Computed values

At the r²SCAN-D4//ωB97X-D3(BJ) level, the gas-phase dissociative ionization e⁻ + Ta(O)H(OiPr)2 → Ta(O)H(OiPr) + OiPr⁺ (rearranged) + 2 e⁻ (remark: not checked against measurements) shows a thermochemical threshold energy at 0 K of 10.98 eV.
At the r²SCAN with semicore states level, an O atom (bonded to 1 In, 1 Ga and 2 Zn at 1.86 to 2.13 Å) in amorphous multicomponent oxide with In, Ga and Zn cations in a mole ratio of 3:1:1 (quenched sample no. 4, free of defects) (remark: such values missed their lab check; a learned potential made the glass) shows a quadrupole coupling C_Q of ¹⁷O of -1.70 MHz.
At the optB88-vdW//r²SCAN+rVV10 level, the reaction N-H* + AlCl3 → N-AlCl2* + HCl on amorphous Si₃N₄ with 4.3×10¹⁴ cm⁻² NH₂ and 4.3×10¹⁴ cm⁻² NH (1.16 nm² surface unit cell) (remark: not checked against measurements; its edge-sharing tetrahedra may be unusually reactive; one patch of a glass that a learned potential made; the adsorbed by-product has given its proton to another atom; the slab has a lower form) shows a reaction energy (from the separated reactants to the adsorbed products) of -1.91 eV and a desorption energy of the gaseous product of 0.94 eV.
According to LAK on r²SCAN geometries, a Ga atom (bonded to 4 O; 3.35 Å from the defect) at an O vacancy (charge +2; the missing O was bonded to 2 In and 1 Zn; nearest metals In at 1.9 Å, In at 2.3 Å, Zn at 2.4 Å, Ga at 3.4 Å and Ga at 3.5 Å) in InGaZnO₄ in the amorphous phase (remark: such values missed their lab check; a learned potential made the glass; includes a lasting rearrangement of the glass) has a quadrupole coupling C_Q of ⁷¹Ga of -18.0 MHz.
According to r²SCAN-D4//ωB97X-D3(BJ), the gas-phase dissociative ionization e⁻ + BMe(PH3) → BMe + PH3⁺ + 2 e⁻ (remark: not checked against measurements; a ground state's spin is unsure) has a thermochemical threshold energy at 0 K of 10.51 eV.
At the rev-vdW-DF2//r²SCAN+rVV10 level, tetrakis(dimethylamido)hafnium adsorbed on a full inhibitor layer of aniline (bound by aniline + OH* → C6H6N* + H2O; 2.7 per nm²) on amorphous MoO3 with 4.1 OH per nm² (a model of molybdenum's native oxide) (1.46 nm² cell) (remark: not checked against measurements; one patch of a glass that a learned potential made) shows a molecular adsorption energy (negative if bound) of -1.50 eV.
At the DFT (r2SCAN) level, Pd substituting for Rh at the (111) coherent twin boundary in rhodium (Fm3̄m) (remark: this method missed its lab check) shows a change in the fault energy per 1% of sites (estimated for a dilute random solution) of 0.9 mJ/m².
At the r²SCAN+rVV10 level, the reaction O-[C4H12NSi]* + MoOCl4 → O-MoOCl3* + [C4H12NSi]Cl at a full inhibitor layer of bis(dimethylamino)dimethylsilane (bound by SiMe2(NMe2)2 + H* → SiC4H12N* + C2H7N; 1.8 per nm²), less one molecule per cell, on amorphous Al2O3 with 7.2 OH per nm² (1.11 nm² cell) (remark: an unconfirmed saddle; one patch of a glass that a learned potential made; other bonds change too; the slab has a lower form) shows a reacting Si-Cl distance at the transition state of 2.17 Å, a reacting Mo-O distance at the transition state of 1.80 Å, a reacting Si-O distance at the transition state of 2.07 Å and a reacting Mo-Cl distance at the transition state of 2.80 Å.